Simulation summary

Formula; Space group; Method; Energy release (−ΔE) for reaction with water ice [eV per molecule]
zirconia; P2_1/m; r2SCAN; 0.00